We ran r2SCAN on Rb2GeBr4 [P21/m] and found that its density ρ is 3.63 g cm⁻³, its formation energy ΔEcp relative to the most competing phases is 27 meV atom⁻¹ and its cohesive energy is 2.93 eV per atom.